First-principles data

Si, substitutional Pt, charge +1, spin 1/2, about C3v symmetry, nucleus: Si with 4 Si at 2.35 to 2.36 Å, 3.8 Å from the atom with the most spin, mean of 3 alike; DD-PBE0 on HSE06 geometries (remark: the isotropic part lacks core polarization); ²⁹Si Fermi contact term -15.5 MHz; ²⁹Si anisotropic HFCC A_aniso (A∥ = A_iso + 2A_aniso) -3.99 MHz